DFT results

compound  method  remark  base-10 logarithm of the per-molecule reaction rate in s⁻¹ at 200 °C and p(co-reactant) = 100 Pa  base-10 logarithm of the per-molecule reaction rate in s⁻¹ at 300 °C and p(co-reactant) = 100 Pa  base-10 logarithm of the per-molecule reaction rate in s⁻¹ at 400 °C and p(co-reactant) = 100 Pa
gas-phase reaction Y(OMe)3 + NH3 → Y(NH2)(OMe)2 + MeOH  transition-state theory on r2SCAN-D4//ωB97M-V  not checked against measurements; the saddle lies below the separated products; the reactants first form a complex; the barrier from the reactants' complex may be much higher  -1.3  0.3  1.4
gas-phase reaction SiH2(NEt2)2 + HF → SiH2F(NEt2) + HNEt2  transition-state theory on PBE0-D3(BJ)  not checked against measurements; the reactants first form a complex; the barrier from the reactants' complex may be much higher  1.6  1.6  1.7